Computed values

4H-SiC(000-1):H (1 ML H on the top C layer) after substitution of 3.1 H nm⁻² by I, reaction H(surface) + HI(g) → I(surface) + H2(g), 0.98 nm^2 surface supercell / rev-vdW-DF2//r2SCAN+rVV10 (remark: r2SCAN+rVV10 missed its lab check on metals; on the hexagonally stacked one of this polytype's two terraces) / mean reaction energy between zero coverage and this coverage 0.20 eV / average reaction energy from 1.0 per nm² to this coverage 0.21 eV